Calculated properties

[the Wannier-Mott model (on r²SCAN's masses and permittivity)] Ba2NiTiO5 in P4/mmm: binding energy of the exciton by the Wannier-Mott model = 0.159 eV, radius of the exciton by the Wannier-Mott model = 7.1 Å
[the Wannier-Mott model (on r²SCAN's masses and permittivity)] GaTeCl in P1: binding energy of the exciton by the Wannier-Mott model = 0.258 eV, radius of the exciton by the Wannier-Mott model = 5.4 Å
[the Wannier-Mott model (on r²SCAN's masses and permittivity)] cristobalite-type BPO4 in I-4: binding energy of the exciton by the Wannier-Mott model = 1.216 eV, radius of the exciton by the Wannier-Mott model = 2.4 Å
[the Wannier-Mott model (on r²SCAN's masses and permittivity)] ZnIn2Te4 in I-42m: binding energy of the exciton by the Wannier-Mott model = 0.015 eV, radius of the exciton by the Wannier-Mott model = 55.3 Å
[the Wannier-Mott model (on r²SCAN's masses and permittivity)] CeThO4 in P4/mmm: binding energy of the exciton by the Wannier-Mott model = 0.429 eV, radius of the exciton by the Wannier-Mott model = 2.9 Å
[the Wannier-Mott model (on r²SCAN's masses and permittivity)] K3As in P63/mmc: binding energy of the exciton by the Wannier-Mott model = 0.046 eV, radius of the exciton by the Wannier-Mott model = 25.1 Å
[the Wannier-Mott model (on r²SCAN's masses and permittivity)] sinoite (Si2ON2): binding energy of the exciton by the Wannier-Mott model = 0.519 eV, radius of the exciton by the Wannier-Mott model = 4.3 Å
[the Wannier-Mott model (on r²SCAN's masses and permittivity)] H3SI in R3m: binding energy of the exciton by the Wannier-Mott model = 0.235 eV, radius of the exciton by the Wannier-Mott model = 7.2 Å